ε-Cu3Sn in Cmcm, #63, (010) slab | RPBE | RPBE-calculated hydrogen adsorption energy ΔE_H* -0.13 eV
Ni2FeO4 in Fd-3m, #227, (100) slab, slab: large | RPBE | RPBE-calculated hydrogen adsorption energy ΔE_H* -1.05 eV
α-Pa, (110) slab | RPBE | RPBE-calculated hydrogen adsorption energy ΔE_H* -0.43 eV | ΔE_ads(OH) at the RPBE level -1.187 eV | RPBE adsorption energy of H relative to that of OH 0.76 eV
Co2GeO4 in Fd-3m, (100) surface | RPBE (remark: relaxed again into space group I4_122) | RPBE-calculated hydrogen adsorption energy ΔE_H* 0.01 eV | RPBE-calculated chlorine adsorption energy ΔE_Cl* 0.45 eV | RPBE adsorption energy difference E_ads(H) − E_ads(Cl) -0.44 eV